Simulation summary

Calculations on Co2PbGe2 in P-3m1 with DFT (LDA) yield an elastic constant C33 of 344.1 GPa, an elastic constant C44 of 44.95 GPa, a ν_H of 0.406, a longitudinal wave speed c_L in a polycrystal of 4.026 km s⁻¹, a polycrystalline shear wave velocity of 1.602 km s⁻¹ and a Debye temperature derived from elastic moduli of 217.6 K.
With DFT (PBEsol), we obtain for AgZn2GaO4 in I-42m an elastic constant C33 of 138.5 GPa, an elastic constant C44 of 24.82 GPa, a ν_H of 0.416, a longitudinal wave speed c_L in a polycrystal of 5.171 km s⁻¹, a polycrystalline shear wave velocity of 1.957 km s⁻¹ and a Debye temperature derived from elastic moduli of 284.6 K.
Calculations on Cs2MgPbTe4 in I-42m with DFT (PBEsol) yield an elastic constant C33 of 40.87 GPa, an elastic constant C44 of 5.24 GPa, a ν_H of 0.301, a longitudinal wave speed c_L in a polycrystal of 2.195 km s⁻¹, a polycrystalline shear wave velocity of 1.170 km s⁻¹ and a Debye temperature derived from elastic moduli of 115.7 K.
Calculations on YTlSnI6 in P312 with BLYP yield an elastic constant C33 of 10.91 GPa, an elastic constant C44 of 3.64 GPa, a ν_H of 0.334, a longitudinal wave speed c_L in a polycrystal of 1.920 km s⁻¹, a polycrystalline shear wave velocity of 0.958 km s⁻¹ and a Debye temperature derived from elastic moduli of 85.88 K.
With DFT (PBEsol), we obtain for Sc2As in P4/nmm an elastic constant C33 of 218.5 GPa, an elastic constant C44 of 58.63 GPa, a ν_H of 0.227, a longitudinal wave speed c_L in a polycrystal of 6.036 km s⁻¹, a polycrystalline shear wave velocity of 3.588 km s⁻¹ and a Debye temperature derived from elastic moduli of 441.6 K.
Calculations on Hf2VC2 in R-3m with DFT (PBEsol) yield an elastic constant C33 of 336.9 GPa, an elastic constant C44 of 24.45 GPa, a direction-averaged ω_p of 3.831 eV, a basal-plane Drude plasma energy ħω_p of 3.959 eV, a c-axis Drude plasma frequency of 3.560 eV and a ρ_0λ averaged over transport directions of 12.36 10⁻¹⁶ Ω m².
Calculations on scheelite-type ScVO4 with DFT (PBEsol) yield an elastic constant C33 of 235.3 GPa, an elastic constant C44 of 44.49 GPa, a ν_H of 0.395, a longitudinal wave speed c_L in a polycrystal of 7.223 km s⁻¹, a polycrystalline shear wave velocity of 3.007 km s⁻¹ and a Debye temperature derived from elastic moduli of 465.2 K.
Calculations on Na2Cs in P63/mmc with DFT (PBEsol) yield an elastic constant C33 of 9.26 GPa, an elastic constant C44 of 2.52 GPa, a ν_H of 0.259, a longitudinal wave speed c_L in a polycrystal of 2.136 km s⁻¹, a polycrystalline shear wave velocity of 1.218 km s⁻¹ and a Debye temperature derived from elastic moduli of 106.7 K.
With DFT (PBEsol), we obtain for TiCuAl in P4/nmm an elastic constant C33 of 174.5 GPa, an elastic constant C44 of 87.83 GPa, a direction-averaged ω_p of 3.975 eV, a basal-plane Drude plasma energy ħω_p of 4.152 eV, a ρ_0λ averaged over transport directions of 13.51 10⁻¹⁶ Ω m² and a (ρλ)_ab of 11.73 10⁻¹⁶ Ω m².
With hybrid DFT (HSE06), we obtain for Sc2N in P63mc an elastic constant C33 of 212.0 GPa, an elastic constant C44 of 37.40 GPa, a ν_H of 0.266, a longitudinal wave speed c_L in a polycrystal of 7.312 km s⁻¹, a polycrystalline shear wave velocity of 4.126 km s⁻¹ and a Debye temperature derived from elastic moduli of 542.8 K.
With DFT (PBEsol), we obtain for CdIn2SiAs4 in I-42m an elastic constant C33 of 81.63 GPa, an elastic constant C44 of 39.27 GPa, a ν_H of 0.294, a longitudinal wave speed c_L in a polycrystal of 4.303 km s⁻¹, a polycrystalline shear wave velocity of 2.323 km s⁻¹ and a Debye temperature derived from elastic moduli of 261.1 K.
Calculations on TaWCSe2 in P3m1 with rVV10 yield an elastic constant C33 of 76.23 GPa, an elastic constant C44 of 20.47 GPa and a ν_H of 0.256.